Simulation summary

Within r2SCAN on HSE06 geometries, La on Hf's site next to W on Hf's site in monoclinic HfO2 (P21/c) (charge 0, spin 1/2, about C1 symmetry, nucleus: Hf with 7 O at 2.04 to 2.22 Å, 3.38 Å from the atom with the most spin) is found to have a net spin on the atom (in its Voronoi cell) of 0.008 electrons. A Ru substitutional on Sn in rutile tin dioxide (charge 0, spin 1, about D2h symmetry, nucleus: Sn with 6 O at 2.06 to 2.07 Å, 3.19 Å from the atom with the most spin, mean of 2 alike) was studied in PBEsol on HSE06 geometries, where its net spin on the atom (in its Voronoi cell) equals -0.006 electrons. Within hybrid DFT (HSE06), a Pt substitutional on Si in 4H-silicon carbide (4H polytype, charge -2, spin 1, on the hexagonal site of Si, about C3v symmetry, nucleus: Pt with 4 C at 2.09 to 2.13 Å, part of the defect and with the most spin) (remark: the ground state is unsure) is found to have a net spin on the atom (in its Voronoi cell) of 0.770 electrons, a net s spin on the atom (in its PAW sphere) of 0.001 electrons, a net p spin on the atom (in its PAW sphere) of 0.050 electrons and a net d spin on the atom (in its PAW sphere) of 0.513 electrons. Fe on C's site in C (Fd-3m) (charge -1, spin 1/2, about C3v symmetry, nucleus: Fe with 4 C at 1.75 Å, part of the defect and with the most spin) was studied in r2SCAN on HSE06 geometries, where its net spin on the atom (in its Voronoi cell) equals 0.595 electrons. Within hybrid DFT (HSE06), a defect pair of a C substitutional on O and an Y substitutional on Zr in ordered Hf0.5Zr0.5O2 (Pc) (polar orthorhombic phase, Hf and Zr in alternate (001) planes, charge +2, spin 1/2, on the O site with 2 Hf and 2 Zr at a mean 2.19 Å, about C1 symmetry, nucleus: Hf with 7 O at 2.03 to 2.27 Å, 3.23 Å from the atom with the most spin) is found to have a net spin on the atom (in its Voronoi cell) of 0.011 electrons, a net s spin on the atom (in its PAW sphere) of 0.001 electrons, a net p spin on the atom (in its PAW sphere) of 0.001 electrons and a net d spin on the atom (in its PAW sphere) of 0.009 electrons. Within r2SCAN on HSE06 geometries, a defect pair of an Ag substitutional and the H interstitial in diamond cubic silicon (charge 0, spin 1, about C3v symmetry, nucleus: Ag with 1 H at 1.96 Å and 3 Si at 2.43 to 2.44 Å, part of the defect, 2.43 Å from the atom with the most spin) (remark: not fully relaxed) is found to have a net spin on the atom (in its Voronoi cell) of 0.246 electrons. Al on Zr's site next to Cl on O's site in monoclinic ZrO2 (P21/c) (charge -1, spin 1/2, on the O site with 3 Zr at a mean 2.09 Å, about C1 symmetry, nucleus: Zr with 7 O at 2.05 to 2.31 Å, 5.65 Å from the atom with the most spin) was studied in PBEsol on HSE06 geometries, where its net spin on the atom (in its Voronoi cell) equals 0.011 electrons.